reduced-density amorphous InGaZnO$_4$ (ρ = 4.75 g cm⁻³), In atom (neighbours O at 2.10, 2.11, 2.28, 2.29 and 2.32 Å; H at 1.90 Å; nearest metal In at 3.00 Å; 1.9 Å from the defect) at an O vacancy holding one H (charge 0; as H on metal; the missing O was bonded to 2 In and 1 Zn; nearest metals In at 1.6 Å, Zn at 2.4 Å, In at 2.4 Å, Ga at 3.0 Å and In at 3.7 Å) by HSE06 on r2SCAN geometries (remark: a learned potential made the glass; it may ionize in a larger cell; this form is never the stable one in HSE06) → s contribution to the local spin moment in the PAW sphere 0.027 electrons, p contribution to the atom's net spin in its projector augmented-wave (PAW) sphere 0.020 electrons, d-projected spin population within the atomic PAW sphere 0.007 electrons
amorphous Ga2O3, O atom (neighbours Ga at 1.88 Å (which has 4 O), Ga at 1.89 Å (4 O), Ga at 2.09 Å (4 O); 2.35 Å from the defect) at an O vacancy with one H 2.5 Å away (charge 0; as H on metal; the missing O was bonded to 3 Ga; the metals nearest to the vacant site are Ga at 1.8 Å, Ga at 1.8 Å, Ga at 2.5 Å, Ga at 3.1 Å and Ga at 3.4 Å) by LAK on r2SCAN geometries (remark: a learned potential made the glass; this form is never the stable one in HSE06) → s contribution to the local spin moment in the PAW sphere 0.009 electrons, p contribution to the atom's net spin in its projector augmented-wave (PAW) sphere 0.053 electrons